Simulation summary

GGA-PBEsol predicts that the orthorhombic HfSrO₃(001) surface (Pnma) (11.5 Å thick film) has an ionisation energy of 5.83 eV.

Experiment gives bulk BiKO3 (phase not stated) a band gap of 2.04 eV. SCAN gives the rhombohedral BiKO₃(112̄0) surface (R3̄c) (6.0 Å thick film) a computed band gap of 0.38 eV.

GGA-PBEsol predicts that the (100) surface of Sn3Si2CGe4 (Imm2) (6.0 Å film) has an electronic density of states near the Fermi level (within about 0.2 eV) of 0.245 states/eV per atom.

r2SCAN+rVV10 predicts that a sheet of ZrMo3Se3Te5 (Pm) (2 layers) has an electronic density of states near the Fermi level (within about 0.2 eV) of 0.399 states/eV per atom.

When undoped SnZnO3 (R3c) is measured, the band gap is 3.4 eV. GGA-PBEsol gives Sb_Zn in rhombohedral SnZnO₃ (R3c) (substituted fraction x = 1/8) a computed widest band gap in the vicinity of the Fermi level of 0.640 eV and a computed E_LUMO − E_HOMO of 0.000 eV.

revTPSS gives neutral V_P in tetragonal Al₂SbP (P4̄m2) (supercell of 32 atoms) (remark: doubtful) a total spin magnetic moment of the cell of 0.255 μB and a maximum spin magnetic moment on a single atom of 0.010 μB.

DFT-LDA predicts that the MoPt2-type Ni₂V(010) surface (8.8 Å thick film) has an electron work function of 4.50 eV.

GGA-PBEsol predicts that neutral Ta_In in tetragonal Ta₂InLiN₄ (I4̄m2) (supercell of 32 atoms) has an average outward movement of the atoms coordinating the defect site of -0.036 Å and a maximum displacement of a host atom from its unrelaxed position of 0.112 Å.

Experimentally, SnO2 (P42/mnm) has an electron affinity of 4.8 eV. HSE predicts that the α-PbO2-type SnO₂(100) surface (Pbcn) (9.6 Å thick film) has an EA of 6.72 eV.

HSE gives the alpha-cristobalite-like CO₂(001) surface (7.0 Å thick film) a computed band gap of 7.51 eV.

PBE+D3(BJ) predicts that Br_Te (site 1 of 4) in trigonal WNbSe₂Te₂ (P3m1) (substituted fraction x = 1/12) (remark: doubtful: the average over energy may be far from the value at the Fermi level itself, and can even change the other way) has an electronic density of states near the Fermi level (within about 0.4 eV) of 0.485 states/eV per atom.

PET-OMAD-S (machine-learned potential) predicts that the monoclinic Hg₂P₃Cl(001) surface (C2/c) (11.2 Å thick film) has a surface energy σ of 0.60 J m-2.

HSE06@PBE gives neutral Zn_Te (next to 3 Mg and 1 Zn) in orthorhombic ZnMgTe₂ (Pmn2₁) (supercell of 32 atoms) (remark: doubtful) a computed widest band gap in the vicinity of the Fermi level of 1.350 eV.

rev-vdW-DF2 gives neutral Hᵢ in trigonal PtTiSSe₃ (P3m1) (supercell of 24 atoms) (remark: doubtful) an electronic density of states near the Fermi level (within about 0.4 eV) of 0.345 states/eV per atom.

MACE-MPA-0 (machine-learned potential) gives orthorhombic Pb₂Si₂GeC₃ (Fmm2) a formation enthalpy of 0.60 eV atom⁻¹.

GGA-PBE predicts that cubic GeNiSi (F4̄3m) has a cell volume per atom of 14.9 A^3/atom.